* Ir3Ta4 in P6/mmm, #191: GGA-PBEsol N(E) within ~0.2 eV of E_F 0.714 states/eV per atom
* NbGe in Immm: GGA-PBEsol N(E) within ~0.2 eV of E_F 0.313 states/eV per atom, mean magnitude of the group velocity on the Fermi surface 3.147 10⁵ m/s
* Ag2GaY4Zn in R-3m, #166, +2.25% shear, axes [1-100] and [11-20]: r²SCAN N(E) within ~0.2 eV of E_F 0.643 states/eV per atom, strain energy per atom 1.227 meV per atom, shear stress σ_s 0.752 GPa
* As2BaMnO2SrZn2 in I4mm, #107, ε_biax = +0.5% in the (001) plane: r²SCAN N(E) within ~0.2 eV of E_F 0.057 states/eV per atom, spin polarization ratio near the Fermi energy 40.68 %, maximum spin magnetic moment on a single atom 4.351 μB, strain energy per atom 0.514 meV per atom, average in-plane stress (tensile positive) 0.921 GPa
* Co4MoTi5 in P4/mmm, #123: OFR2 N(E) within ~0.2 eV of E_F 1.022 states/eV per atom
* ordered Ta0.625Nb0.375 in P4/mmm, #123, ε_biax = +1.5% in the (001) plane, all other strains zero: SOGGA N(E) within ~0.2 eV of E_F 1.457 states/eV per atom, average in-plane stress (tensile positive) 6.475 GPa
* kotulskite (PdTe) in P6_3/mmc, #194, +3.38% shear, axes [0001] and [1-100]: HSE06 N(E) within ~0.2 eV of E_F 0.358 states/eV per atom, mean magnitude of the group velocity on the Fermi surface 7.178 10⁵ m/s
* L12 Ir3Zr, under an applied pressure of 2 GPa: HISS+SOC N(E) within ~0.2 eV of E_F 0.430 states/eV per atom, mean magnitude of the group velocity on the Fermi surface 6.168 10⁵ m/s, polycrystalline shear modulus in the Voigt-Reuss-Hill approximation 200.3 GPa, Young's modulus E in the Hill approximation 497.5 GPa, elastic tensor component C11 512.9 GPa, elastic tensor component C12 225.9 GPa
* VPt8 in I4/mmm: GGA-PBEsol N(E) within ~0.2 eV of E_F 1.008 states/eV per atom
* Al4Cu2Rh in Cmmm, #65, ε_biax = +1% in the (001) plane: optB86b-vdW N(E) within ~0.2 eV of E_F 0.243 states/eV per atom
* Re4TaTi in F-43m, #216, cell parameters taken from TiTaCr4: rev-vdW-DF2 N(E) within ~0.2 eV of E_F 0.892 states/eV per atom
* LaLi5 in F-43m: AM05 (remark: doubtful: the average over energy may be far from the value at the Fermi level itself, and can even change the other way) N(E) within ~0.2 eV of E_F 0.630 states/eV per atom